Calculated properties

| Formula | Symmetry | System | Functional | Calculated band gap E$_g$ [eV] | lab value |
|---|---|---|---|---|---|
| orthorhombic Na$_2$SeO$_4$ (sodium selenate) | Fddd, No. 70 | - | mBJ | 6.50 | - |
| cubic Pd (palladium) | Fm$\bar{3}$m, No. 225 | - | PBE+rVV10L | 0.00 | band gap = 0 eV (a metal, no gap) |
| monoclinic HfSe$_4$Ti(010) surface | Pc, No. 7 | slab thickness = 12.9 Å | WC | 0.55 | - |
| monoclinic AsIn$_4$P$_2$Sb | Pm, No. 6 | - | DFT (LDA) | 0.00 | - |
| tetragonal AgCuTi$_4$(110) surface | P4/mmm, No. 123 | slab thickness = 4.1 Å | optB88-vdW | 0.00 | - |
| tetragonal O$_2$PbSn | P4/nmm, No. 129 | 2D form, 4-layer stack | DFT (PBE) | 0.80 | - |
| Hg2SSe | P3m1 | (11-20) surface, 4.3 Å film | DFT (PBE) | 1.46 | - |
| PbMg2Br6 | Cm | - | HSE06@PBE | 3.44 | - |